DFT results

ScInGa2O6 (R3) was studied in GGA-PBE, where its reciprocal of the direction-averaged inverse hole effective mass equals 2.109 m0. Within GGA-PBEsol, a free-standing 2D crystal of ordered HfTe₀.₅Se₀.₅S (in-plane εxx = εyy = +1%) is found to have a reciprocal of the direction-averaged inverse hole effective mass of 0.200 m0, an E_strained − E_unstrained of 1.730 meV per atom and an average in-plane stress (tensile positive) of 0.814 N/m. Ca₂PbF₆ (P3̄m1, trigonal) was studied in LAK, where its reciprocal of the direction-averaged inverse hole effective mass equals 4.610 m0. ordered MoSe₁.₅Te₀.₅ (Imm2, orthorhombic) (under biaxial strain of +3% in the (010) plane) was studied in r2SCAN+D3(BJ), where its reciprocal of the direction-averaged inverse hole effective mass equals 0.855 m0, its E_strained − E_unstrained equals 22.78 meV per atom and its avg. in-plane stress (+ = tension) equals 5.495 GPa. Within r2SCAN+rVV10, Ba3MgNb2O9 (P-3m1) (-3.6% uniaxial strain along [0001], other dimensions held) is found to have a reciprocal of the direction-averaged inverse hole effective mass of 1.328 m0. Within r²SCAN, CdSiO3 (Imm2) is found to have a reciprocal of the direction-averaged inverse hole effective mass of 0.873 m0. AgZn₂GaO₄ (P2/m, monoclinic) (+2.4% uniaxial strain parallel to [001]) was studied in GGA-PBEsol, where its reciprocal of the direction-averaged inverse hole effective mass equals 0.604 m0, its E_strained − E_unstrained equals 1.932 meV per atom and its σ_uniaxial (tensile > 0) equals 2.474 GPa. Within TASK, InGaAlP3 (P3m1) (+1% biaxial strain in the (0001) plane) is found to have a reciprocal of the direction-averaged inverse hole effective mass of 0.301 m0.